First-principles data

r2SCAN meta-GGA gives Ga<sub>4</sub>In<sub>8</sub>PNSb<sub>10</sub> (No. 156) (remark: doubtful: the cell and its end members may not have kept one structure) an energy of mixing from In4Ga2PSb5 and In4Ga2NSb5 in the P3m1 structure of 1.691 meV/atom.